{"compound": "Mg₂CoAlO₅", "space_group": "Ima2, No. 46", "method": "r²SCAN", "largest spin moment on one atom [μB]": 0.000}
{"compound": "K₂NaAs", "space_group": "P6₃/mmc, No. 194", "method": "HSE06@PBE", "computed band gap [eV]": 0.82}
{"compound": "La₄N₂O₃", "space_group": "Pnnm, No. 58", "method": "GGA-PBE", "formation energy [eV/atom]": -2.38}
{"compound": "Ni₂CuIn₃", "space_group": "Cmmm, No. 65", "system": "constrained to the Ni₂AuIn₃ lattice", "method": "r²SCAN", "density of states within about 0.2 eV of the Fermi level [states/eV per atom]": 0.484}